Simulation summary

r2SCAN+U gives Cr$_{2}$TiO$_{5}$ [P-1] a theoretical density of 4.71 g/cc and a decomposition energy (negative if stable) of 9 meV atom⁻¹.
r2SCAN meta-GGA predicts that NaCoF3 [Pnma] has an E$_{form}$ of -2.6 eV atom⁻¹.
r2SCAN+rVV10 gives TlAg2AsSe4 [I-42m] a theoretical density of 6.51 g/cc and an E$_{coh}$ of 2.99 eV atom⁻¹.
DFT (PBE) gives Ta2WC [P-3m1] a volume per atom of 15 A^3/atom.